Simulation summary

* gas-phase dissociation MgH(tBu)⁻ → MgH⁻ + tBu: ωB97M-V//ωB97X-D3(BJ) (remark: not checked against measurements) 0 K dissociation energy 1.40 eV
* HfZrO4 (space group Pc), Al on Hf's site next to a vacancy of O, polar orthorhombic phase, Hf and Zr in alternate (001) planes, charge 0, spin 1/2, on the O site with 2 Hf and 2 Zr at a mean 2.19 Å, about C1 symmetry, nucleus: Zr with 6 O at 2.03 to 2.26 Å, 3.52 Å from the atom with the most spin: DD-PBE0 on HSE06 geometries (remark: hardly checked against measurements for such a metal; the orbital term is left out, and may be large; the isotropic part lacks core polarization) anisotropic component (A∥ − A_iso)/2 of the ⁹¹Zr hyperfine tensor -12.9 MHz
* bare tetragonal W2N(001), of the β-Mo2N type, reaction SiMe3(NMe2) → C5H14NSi* + H* (by C-H scission, on the surface's metal atoms; SiMe3(NMe2) = (dimethylamino)trimethylsilane), 1.46 nm² cell: r2SCAN+rVV10 (remark: a structure isn't fully relaxed; the slab has a lower form) dTS(C–H) of the bond cleaved in the reaction 1.41 Å, lower bound on the imaginary frequency along the reaction coordinate at the transition state 1075 cm-1, ZPE(TS) − ZPE(separated reactants) -0.11 eV
* interstitial H near the a-HfO2/a-SiO2 interface, 0.4 Å into the amorphous SiO2 from interface 2, bonded to 1 O at charge +1, bonded to 1 Si at charge -1: HISS (remark: one site in one model; not converged with the cell's size; its depth differs with its charge; the same calculation in HSE06 missed its lab check) +1/-1 CTL referenced to the VBM of amorphous HfO2 4.29 eV
* tetragonal (P42/nmc) HfO2 with Si on 9.38% of the cation sites, stress-free, one quasi-random Hf29Si3O64 cell: HSE06 (remark: the same calculation in r2SCAN+rVV10 missed its lab check; the tetragonal cell is distorted, and is tetragonal only on average) mean static dielectric constant at fixed strain 29.3, lowest principal clamped static permittivity ε^S 17.9, second-largest principal static permittivity at constant strain 33.1, greatest principal value of the static relative permittivity tensor at zero strain change 36.9
* hydrogen-terminated silicon (100)-(2×1) with one hydrogen atom at each end of every dimer, band of the symmetric C-H stretch of CH2 bonded to two C (mixed with the symmetric C-H stretch of CH2 bonded to C and Si; one mode per cell) at the reacting site after the step Si-H* + Si(nPr)Cl3 → Si-Si(nPr)Cl2* + HCl, 1.2 nm² cell: PBEsol (remark: not checked against measurements; the product may have lower forms; rough, from few k-points) IIR per cell (in-plane, x + y) 2.3 km/mol
* reaction Ir(CH2CHCHCH2)Cp(g) + 15/2 chd(g) → Ir(s) + 17/2 C6H6(g) + 4 H2(g) + 3 CH4(g), chd: 1,3-cyclohexadiene: optB88-vdW//rev-vdW-DF2 (remark: this method missed its lab check, putting depositions too far uphill) reaction energy (electronic) -6.81 eV, ΔG at 200 °C with each gas at 1 bar -11.67 eV, ΔG at 300 °C with each gas at 1 bar -12.49 eV, ΔG at 400 °C with each gas at 1 bar -13.31 eV
* amorphous In-Ga oxide (In:Ga = 1:1), O atom (bonded to 3 In; 3.91 Å from the defect) at interstitial H (charge +1; as a hydroxyl; nearest metals Ga at 2.3 Å, Ga at 2.3 Å, Ga at 2.5 Å, Ga at 2.9 Å and In at 3.2 Å): r2SCAN (remark: such values missed their lab check; a learned potential made the glass) ¹⁷O C_Q 5.28 MHz, asymmetry parameter of the nuclear quadrupole interaction 0.48